HSE06 ΔSCF on r2SCAN+rVV10 geometries run on clean m-ZrO2(-111), C atom (bonded to H, 2 C and Ru; one of 7 alike) of intact adsorbed Ru(EtCp)2, θ = 0.75 nm⁻² (remark: its lab check passed, but had no case like this) finished: core-level C 1s binding energy (from the vacuum level of the adsorbate-free surface, calibrated to one measured line) = 290.08 eV
r2SCAN+rVV10 run on wurtzite CoO(0001) with 5.7 bridging OH per nm² (a model of cobalt's native oxide), reaction Ru(EtCp)2 → C14H17Ru* + H* (by C-H scission, and then H2O leaves to the gas; Ru(EtCp)2 = bis(ethylcyclopentadienyl)ruthenium) at a full inhibitor layer of aniline (bound by aniline + OH* → C6H6N* + H2O; 3.6 per nm²), less one molecule per cell,, 1.40 nm² cell (remark: not checked against measurements; other bonds change too; the reference layer relaxed to a lower form) finished: reaction energy (from the separated reactants to the adsorbed products) = 0.60 eV, reaction energy (from the separated reactants to the separated products) = 1.99 eV
ωB97X-D3(BJ) run on reaction intermediate (MoOCl3 + SiCl2 → MoO(SiCl3)Cl2, insertion, gas phase), doublet, with both the old and the new bonds finished: entropy at 298 K and 1 bar relative to the separated reactants = -180.3 J/(mol K), total Hirshfeld charge on the first reactant's atoms = -0.12 e, net spin population on the first reactant's atoms = 0.97
LAK on r2SCAN geometries run on a-InGaZnO (In:Ga:Zn = 3:1:2), In atom (neighbours O at 2.05, 2.11, 2.17, 2.21 and 2.25 Å; nearest metal Zn at 3.09 Å; 4.68 Å from the defect) at an O vacancy (charge +1; the missing O was bonded to 2 In, 1 Ga and 1 Zn; nearest metals In at 1.7 Å, In at 1.9 Å, Ga at 2.2 Å, Zn at 3.0 Å and Ga at 3.4 Å) (remark: not checked against measurements; a learned potential made the glass; it may ionize in a larger cell; the isotropic part lacks core polarization; this form is never the stable one in HSE06) finished: isotropic ¹¹⁵In hyperfine coupling = 51.5 MHz, principal ¹¹⁵In hyperfine value (smallest in size) = 50.5 MHz, principal ¹¹⁵In hyperfine value (middle in size) = 50.8 MHz, principal ¹¹⁵In hyperfine value (largest in size) = 53.1 MHz
HISS run on regular Si-Si bond near the SiO2/Si0.75Ge0.25(001) interface with Si0.75Ge0.25 strained to Si, 1.6 Å into the Si0.75Ge0.25 from interface 1, total charge +1, reaction: Si-H-Si → Si-Si + H on a nearby anion (remark: one path at one site in one model; not checked against measurements) finished: forward barrier = 1.73 eV
r²SCAN run on α-CaF2, Hf_Ca defect finished: Bader charge of the Hf atom (defect charge +2) = 2.97 e, Bader charge of the Hf atom (defect charge +1) = 2.37 e, Bader charge of the Hf atom (defect charge 0) = 1.78 e, Bader charge of the Hf atom (defect charge -1) = 1.23 e, Bader charge of the Hf atom (defect charge -2) = 0.64 e
r2SCAN+rVV10 run on HfO2, tetragonal, S.G. P42/nmc, cation sites 6.25% In and 6.25% Ta, zero pressure, one Hf28In2Ta2O64 SQS (remark: this method missed its lab check) finished: energy relative to the polar Pca21 phase = 73.6 meV per formula unit
ωB97M-V//ωB97X-D3(BJ) run on SiBr3 + H⁺ dissociation channel of isolated SiHBr3⁺ (remark: not checked against measurements) finished: dissociation energy at 0 K = 6.90 eV
r²SCAN run on a-InGaZnO (In:Ga:Zn = 2:1:1), O atom (bonded to 4 In at 2.08 to 2.47 Å), defect-free quenched configuration #1 (remark: such values missed their lab check; a learned potential made the glass) finished: quadrupole coupling C_Q of ¹⁷O = 2.88 MHz, field-gradient asymmetry η = 0.25
PBE0-D3(BJ)/SMD//B3LYP-D4 with 12 explicit outer waters run on reaction [CeF2(H2O)6]²⁺(aq) + F⁻(aq) ⇌ [CeF3(H2O)5]⁺(aq) + H2O (remark: the same calculation in ωB97M-V/SMD missed its lab check; the method's mean absolute error on like measurements is 2.2 log units) finished: log10 of the binding constant at 25 °C = 7.4
B2GP-PLYP-D3(BJ)//ωB97X-D3(BJ) run on gas-phase dissociative ionization e⁻ + MoPhF5 → MoF5 + Ph⁺ + 2 e⁻ (remark: not checked against measurements) finished: thermochemical threshold energy at 0 K = 9.82 eV
RPBE on rescaled r2SCAN geometries run on CuAl2 (I4/mcm), free-standing 1.12 nm thick (101) film, 18 atomic layers, both faces Al-terminated and cut 0.34 Å above the next Cu layer, 300 K, current along [010] (remark: not checked against measurements; partly reconstructed from the ideal cut) finished: ballistic conductance per width = 8.96 G₀/nm, ballistic conductance per cross-sectional area = 0.606 ×10¹⁵ S/m², ratio to the bulk's ballistic conductance per area = 0.643, ratio to the bulk's conductivity (at the same constant relaxation time) = 0.408
LDA run on a (110) superlattice of perovskite SrTiO3 and LaAlO3, 1 and 1 cation planes in turn, stress-free, space group Pmma, pseudocubic axes a ≤ b (remark: the same calculation in r2SCAN+rVV10 missed its lab check; its symmetry isn't settled; omits the quantum motion that keeps real SrTiO3 non-polar) finished: soft-mode frequency along a = 108 cm-1, soft-mode frequency along b = 108 cm-1, soft-mode frequency along c = 158 cm-1, soft-mode share of the ionic permittivity along a = 0.26, soft-mode share of the ionic permittivity along b = 0.26, soft-mode share of the ionic permittivity along c = 0.59
PBEsol ΔSCF on r2SCAN+rVV10 geometries run on α-cristobalite SiO2 (101) with a trimethylsiloxy grafting density of 2.4 nm⁻² and a surface OH density of 2.4 nm⁻², O atom (in a molecule with no bond to the surface; bonded to C; accepting an H bond from O) of intact adsorbed HCOOH, θ = 0.61 nm⁻² (remark: its lab check passed, but had no case like this; one of several forms of this termination; at best metastable, as a reacted form is lower) finished: core-level O 1s binding energy (from the vacuum level of the adsorbate-free surface, calibrated to one measured line) = 537.52 eV, core-level O 1s binding-energy shift (relative to the substrate's own line) = 0.30 eV
HSE06 on r2SCAN geometries run on a-InGaZnO (In:Ga:Zn = 2:1:2), In atom (with a share of the trapped electrons; neighbours O at 2.10, 2.14 and 2.14 Å; nearest metal Zn at 2.54 Å; 4.03 Å from the defect) at interstitial H (charge -1; as a hydroxyl; nearest metals Zn at 2.4 Å, In at 2.5 Å, Zn at 2.7 Å, Zn at 2.7 Å and In at 2.9 Å) (remark: such values missed their lab check, which had only other elements; a learned potential made the glass; metals trap two of the electrons, and in HSE06 such forms are almost never as stable as charge +1; includes a lasting rearrangement of the glass) finished: quadrupole coupling C_Q of ¹¹⁵In = -302 MHz, field-gradient asymmetry η = 0.48
binary-encounter-Bethe (BEB) theory on Hartree-Fock orbitals with an ωB97M-V threshold run on gaseous Ge(NHMe)(NEtMe), name: (ethylmethylamido)(methylamido)germanium (remark: not checked against measurements) finished: peak total electron-impact ionization cross section = 19.7 Å², electron energy at the peak of the ionization cross section = 71 eV
RPBE//rev-vdW-DF2 run on reaction MoHCp2* → MoCp2* + H* on Si-terminated Mo3Si(110) finished: activation barrier from the adsorbed reactant = 0.40 eV
DD-PBE0 run on N on O's site in amorphous In-Ga-Zn oxide (In:Ga:Zn = 3:2:1), at an O site originally bonded to Ga at 1.88 Å, Zn at 1.98 Å, In at 2.36 Å, In at 2.58 Å (remark: a learned potential made the glass; not checked against measurements, and a related check on crystals missed; one site in one model) finished: reaction energy of filling the O vacancy (negative if favourable) (from ½N2, charge 0 when empty and -1 when filled, Fermi level at the conduction band minimum) = -1.12 eV, reaction energy of filling the O vacancy (negative if favourable) (from ½N2, charge +2 when empty and -1 when filled, Fermi level at the conduction band minimum) = -1.83 eV
r²SCAN run on amorphous InGaZnO4, O atom (bonded to 2 In and 1 Ga; 3.93 Å from the defect) at interstitial H (charge -1; as H on metal; nearest metals Zn at 1.6 Å, Zn at 1.7 Å, In at 3.2 Å, In at 3.2 Å and Ga at 3.3 Å) (remark: such values missed their lab check; a learned potential made the glass; usually not the lowest form at this charge) finished: quadrupole coupling C_Q of ¹⁷O = 4.36 MHz, field-gradient asymmetry η = 0.22
r2SCAN-D4//PBE0-D3(BJ) run on gas-phase reaction Al(EtCp)(CH3)2 → Al(CH3)2 + EtCp (remark: not checked against measurements) finished: reaction enthalpy at 298 K = 308.3 kJ/mol
ωB97M-V//ωB97X-D3(BJ) run on gas-phase electron-impact dissociative ionization CFI + e⁻ → I⁺ + CF + 2e⁻ finished: thermochemical threshold energy at 0 K = 12.18 eV
r²SCAN run on B-Ta2O5 (C2/c), interstitial Ar (remark: the guest may have taken a host atom's site) finished: Bader charge of the Ar atom (defect charge +3) = 0.01 e
RPBE//r2SCAN+rVV10 run on Ti(0001) with 0.8 F per nm² on its terrace, etch step *TiF2 + *F → TiF3(g) (the Ti is an adatom, and takes F from the terrace), 1.19 nm² cell (remark: not checked against measurements; its electronic state is in doubt; r2SCAN+rVV10's magnetism here may be an artefact; the open-shell product is less sure) finished: reaction energy (to the separated products) = 2.92 eV, desorption energy of the gaseous product = 2.39 eV
r2SCAN+rVV10//rev-vdW-DF2 run on the reaction MoO(C2H5)Cl2* → MoOCl2* + C2H5* on Mo(110) (remark: the same calculation in rev-vdW-DF2 missed its lab check; the saddle is mainly another motion than the bond's breaking; further bonds break past the saddle) finished: activation barrier from the adsorbed reactant = 0.38 eV
TASK run on oxygen interstitial near the heterointerface of an amorphous HfO2 film on amorphous In3GaZn2O8, 1.8 Å into the amorphous In3GaZn2O8 from interface 1, bonded to 1 Hf + 1 In + 1 O at charge +2, bonded to 2 Hf + 1 Zn at charge -2 (remark: one site in one model; a metastable level in HSE06; the glass itself may hold the carrier; its depth differs with its charge; the same calculation in HSE06 missed its lab check) finished: transition level above valence band of amorphous In3GaZn2O8 (0/-1) = 0.55 eV, transition level above valence band of amorphous In3GaZn2O8 (-1/-2) = 0.36 eV
LDA run on ZrO2 (polar orthorhombic, No. 29) doped with Al and W on 6.25% and 3.12% of the cation sites respectively, zero pressure, one Zr29Al2WO64 SQS (remark: not checked against measurements) finished: lattice constant a = 5.210 Å, lattice constant b = 4.982 Å, lattice constant c = 5.010 Å
rev-vdW-DF2//r2SCAN+rVV10 run on a-Si3N4 with an areal density of 4.3 per nm² for NH2 and 4.3 per nm² for NH, reaction [C3H4F3S]* + MoO2Cl2 → Cl* + [C3H4F3S]MoO2Cl at a full inhibitor layer of CF3C2H4SH (bound by CF3C2H4SH + NH2* → C3H4SF3* + NH3; 3.4 per nm²), less one molecule per cell,, cell footprint 1.16 nm² (remark: not checked against measurements; its edge-sharing tetrahedra may be unusually reactive; one patch of a glass that a learned potential made; the reference layer relaxed to a lower form; the slab has a lower form) finished: reaction energy (from the separated reactants to the separated products) = 0.33 eV
GGA-PBEsol run on LaRh2B2C (I4/mmm, No. 139), after r2SCAN structural relaxation finished: product ρλ of resistivity and mean free path (constant mean free path, along a) = 12.2 ×10⁻¹⁶ Ω m², product ρλ of resistivity and mean free path (constant mean free path, along c) = 18.1 ×10⁻¹⁶ Ω m², product ρλ of resistivity and mean free path (constant mean free path, from the conductivity's mean over directions) = 13.7 ×10⁻¹⁶ Ω m²
transition-state theory on CCSD(T)//ωB97M-V with Lindemann falloff run on gas-phase reaction Al(Me-amd)(CH3)2 → AlH(CH3)2 + CH3NC(CH3)NCH2, Me-amd: N,N'-dimethylacetamidinate (remark: the same calculation in ωB97M-V missed its lab check on main-group rates; the saddle lies below the separated products; a bond opens before this saddle, over an unknown barrier) finished: log10 of an upper bound on the rate constant in s⁻¹ (300 °C, in 100 Pa of N2) = -8.7
GGA-PBEsol run on perovskite SrHfO3 with 1 Hf replaced by Ta and 1 O by N in a supercell of 8 formula units, lowest-energy configuration found, zero stress, space group P1, pseudocubic axes with a ≤ b ≤ c (remark: not checked against measurements; includes local shifts around the defects) finished: mean polar displacement of Hf along a = 0.003 Å, mean polar displacement of Hf along b = 0.003 Å, mean polar displacement of Hf along c = 0.006 Å
r2SCAN-D4//ωB97X-D3(BJ) run on gaseous PbOCl2, name: dichlorooxolead (remark: not checked against measurements) finished: vertical ionization energy = 10.19 eV, adiabatic ionization energy = 9.86 eV, vertical electron affinity = 2.50 eV, adiabatic electron affinity = 3.98 eV
a collision-limit estimate on PBE0-D3(BJ) run on the gas-phase reaction Cu(hfac) → Cu + hfac, hfac: hexafluoroacetylacetonato (remark: not checked against measurements) finished: log10 of an upper bound on the high-pressure rate constant in s⁻¹ (200 °C) = -21.3, log10 of an upper bound on the high-pressure rate constant in s⁻¹ (300 °C) = -14.5, log10 of an upper bound on the high-pressure rate constant in s⁻¹ (400 °C) = -9.7